DFT results

When the gas-phase reaction ZrCl(NH2)3 → ZrCl(NH2)2 + NH2 is calculated with a collision-limit estimate on r2SCAN-D4//PBE0-D3(BJ) (remark: not checked against measurements), the log10 of an upper bound on the high-pressure rate constant in s⁻¹ (200 °C) is -25.6, the log10 of an upper bound on the high-pressure rate constant in s⁻¹ (300 °C) is -18.0 and the log10 of an upper bound on the high-pressure rate constant in s⁻¹ (400 °C) is -12.7.